amorphous mixed oxide of indium, gallium and zinc in the atomic proportions 1:1:4, O atom (neighbours Ga at 1.93 Å (which has 3 O), Ga at 1.93 Å (4 O), Zn at 2.00 Å (5 O), Zn at 2.12 Å (4 O); 2.09 Å from the defect) at an O vacancy (charge +1; the missing O was bonded to 2 Ga and 1 Zn; nearest metals Ga at 1.6 Å, Zn at 1.8 Å, Ga at 2.0 Å, Ga at 3.3 Å and Ga at 3.4 Å) by HSE06 on r2SCAN geometries (remark: not checked against measurements; a learned potential made the glass; it may ionize in a larger cell; this form is never the stable one in HSE06) -> isotropic hyperfine interaction constant of the ¹⁷O nucleus -79.3 MHz, ¹⁷O HFC tensor principal value of least magnitude -72.5 MHz, intermediate-magnitude ¹⁷O A-tensor principal component -72.7 MHz, principal ¹⁷O hyperfine coupling constant of largest magnitude -92.6 MHz
amorphous gallium zinc oxide with an atomic Ga:Zn ratio of 1:2, O atom (neighbours Zn at 1.95 Å (which has 4 O), Zn at 1.97 Å (5 O), Zn at 1.98 Å (4 O); H at 2.20 Å; 2.2 Å from the defect) with the most spin in its sphere at interstitial H (charge 0; as H on metal; nearest metals Zn at 1.6 Å, Zn at 1.7 Å, Ga at 2.6 Å, Zn at 2.7 Å and Zn at 2.9 Å) by HSE06 on r2SCAN geometries (remark: a learned potential made the glass; the structure isn't a minimum in HSE06; this form is never the stable one in HSE06) -> isotropic hyperfine interaction constant of the ¹⁷O nucleus -49.0 MHz, ¹⁷O HFC tensor principal value of least magnitude 1.0 MHz, intermediate-magnitude ¹⁷O A-tensor principal component 2.0 MHz, principal ¹⁷O hyperfine coupling constant of largest magnitude -150 MHz